Calculated properties

| Formula | Symmetry | System | Method | Remark | Hall carrier density at 295 K from the absolute value of the average Hall coefficient [×10²² cm⁻³] | Hall mobility μ_H at 295 K per nanometer of mean free path [cm² V⁻¹ s⁻¹] |
|---|---|---|---|---|---|---|
| MAX-phase GaV2C | - | structure optimized with r2SCAN | r2SCAN + SOC + Boltzmann transport with a constant mean free path | the same calculation in r2SCAN missed its lab check | 6.36 | 0.825 |
| YMg4Cu | Cmmm | r2SCAN structure, axes c < a < b | r2SCAN + Boltzmann transport with a constant mean free path | this method missed its lab check; the bands' parts of the mean Hall coefficient nearly cancel, so unequal scattering could change even its sign; so anisotropic that a polycrystal's value can lie far from the mean | 4.67 | 0.663 |
| K3Au5In | Imma | r2SCAN structure, axes a < c < b | PBEsol + Boltzmann transport with a constant mean free path | the same calculation in r2SCAN missed its lab check | 0.495 | 3.38 |
| Rh3Te8 | R-3 | r2SCAN structure | r2SCAN + Boltzmann transport with a constant mean free path | this method missed its lab check; without dispersion, so weakly bound layers or chains may lie too far apart; so anisotropic that a polycrystal's value can lie far from the mean | 0.358 | 4.48 |